First-principles data

Q: What does r2SCAN+rVV10 give for a two-dimensional crystal of Sn2SSe [Pmc21, no. 26] (1 layer)?
A: The mean distance to the closest neighbouring atom is 2.631 angstrom, the vertical distance between the top and bottom atoms is 2.944 angstrom, the cell parameter a is 4.064 angstrom and the b is 4.452 angstrom.